Calculated properties

When a substitutional niobium impurity at the tungsten site (Nb_W) in a sheet of WCu₂P₂Cl₂ (1 in 4) is calculated with DFT-r2SCAN, the substitutional energy is -1.3 eV.

We ran r2SCAN+rVV10 on a substitutional cobalt impurity at the vanadium site (Co_V) in MoVN₂ in No. 194 (1 in 8) (remark: doubtful) and found that its substitutional energy is 4.1 eV.

When a substitutional copper impurity at the gold site (Cu_Au) in β-AuTi₃ (1 in 8) is calculated with DFT-PBEsol, the substitutional energy is 1.4 eV.

We ran PBE+D3(BJ) on Sb substituting for Se in Mo2S2SeTe in P3m1 (1 in 4) and found that its substitutional energy is 1.6 eV.

We ran DFT-PBEsol on a substitutional palladium impurity at the copper site (Pd_Cu) in CuBa₂O₂Cl in No. 166 (1 in 4) and found that its substitutional energy is 1.2 eV.

When a substitutional yttrium impurity at the strontium site (Y_Sr) in ZnSr₂N₂ in No. 139 (1 in 10) is calculated with DFT-PBEsol (remark: doubtful), the substitutional energy is -1.2 eV.

When a substitutional tin impurity at the aluminum site (Sn_Al) (site 2 of 3) in Al₆Re in No. 63 (1 in 24) is calculated with DFT-r2SCAN (remark: doubtful: it includes the strain energy of another functional's geometry), the substitutional energy is 1.2 eV.

We ran DFT-PBEsol on Zn substituting for B in MoB4 in Immm (1 in 20) and found that its substitutional energy is 2.1 eV.

We ran PET-OMAD-S (machine-learned potential) on Sn substituting for As in Ga3NPAs in P3m1 (1 in 4) and found that its substitutional energy is 1.3 eV.

We ran DFT-PBEsol on a substitutional fluorine impurity at the oxygen site (F_O) (site 3 of 5) in In₂GeSiO₇ in No. 8 (1 in 21) and found that its substitutional energy is 0.5 eV.

We ran DFT-r2SCAN on Cl substituting for S in Cd2SSe in P4/nmm (1 in 8) (remark: doubtful: it includes the strain energy of another functional's geometry) and found that its substitutional energy is -0.7 eV.

We ran DFT-r2SCAN on a substitutional bismuth impurity at the molybdenum site (Bi_Mo) (site 2 of 2) in Mo₃TiN₄ in No. 187 (1 in 12) and found that its substitutional energy is 5.9 eV.

We ran DFT-PBEsol on a substitutional lead impurity at the aluminum site (Pb_Al) in CsCl-type nickel monoaluminide (1 in 16) and found that its substitutional energy is 2.9 eV.

When V substituting for Re in ReO3 in P6322 (under +1.5% of biaxial strain in the (0001) plane, 1 in 6) is calculated with DFT-r2SCAN, the substitutional energy is -1.7 eV.

When a substitutional bismuth impurity at the tellurium site (Bi_Te) (6-fold site) in Sb₂SeTe₂ in No. 12 (1 in 12) is calculated with r2SCAN+D4 (remark: doubtful: it includes the strain energy of another functional's geometry), the substitutional energy is 1.2 eV.

When a substitutional tin impurity at the aluminum site (Sn_Al) in lithium aluminium oxide in No. 92 (1 in 8) is calculated with DFT (LDA) (remark: doubtful: it includes the strain energy of another functional's geometry), the substitutional energy is 5.9 eV.